Crystal  System  Method  Remark  Result
Ir(111) (clean)  band of the umbrella of CH3 bonded to Pt (the higher in wavenumber of 2 such; one mode per cell) at the reacting site after the step Pt(MeCp)Me3 → C9H15Pt* + H* (Pt(MeCp)Me3 dissociates at a C-H bond of the ring's methyl), in-plane cell area of 1.0 nm²  PBEsol  not checked against measurements; the product may have lower forms  infrared intensity (per cell, field normal to the surface) 29 km/mol
α-cristobalite SiO2(101) with 4.9 single silanols per nm²  band of the O-H stretch of OH bonded to Hf (the 2nd highest in wavenumber of 3 such; one mode per cell) at the reacting site after the step O-Hf(NEtMe)(OH)2* + H2O → O-Hf(OH)3* + HNEtMe (earlier: Hf(NEtMe)4 binds at O-H and loses NEtMe as HNEtMe, then H2O replaces the grafted group's NEtMe with OH, releasing HNEtMe (twice)), 1.6 nm² cell  r2SCAN+rVV10  not checked against measurements; the product may have lower forms  infrared intensity (per cell, field normal to the surface) 0.6 km/mol
amorphous InGaZnO4 with 6.9 OH per nm²  band of the bend of OH bonded to Ga and In (one mode per cell) at the reacting site after the step O-H* + O-HfCl3* → (O)2HfCl2* + HCl (earlier: HfCl4 binds at O-H and loses Cl as HCl), 1.2 nm² cell  PBEsol  not checked against measurements; one small patch, and a learned potential made the glass; the product may have lower forms; rough, from few k-points  infrared intensity (per cell, summed over both in-plane directions) 250 km/mol
β-Si3N4(0001) with 6.0 NH2 and 6.0 NH per nm²  band of the wag of NH2 bonded to N (one mode per cell) at the reacting site after the step N-MoF5* + N2H4 → N-MoF4(NHNH2)* + HF (earlier: MoF6 binds at N-H and loses F as HF; one surface proton had also moved), 1.5 nm² cell  PBEsol  not checked against measurements; the product may have lower forms  infrared intensity (per cell, field normal to the surface) 91 km/mol